1. ZrV2S3Se3 [P3m1]: M06-SX computed band gap 0.00 eV
2. Sc2PdAuAg2 [Amm2]: DFT (PBEsol) near-Fermi-level density of states (DOS, window half-width ≈ 0.4 eV) 0.464 states/eV per atom, highest Γ-point phonon frequency of the simulation cell 246.5 cm^-1, energy relative to the composition-weighted average of ScAuAg and ScPdAg in their I4mm forms -2.406 meV/atom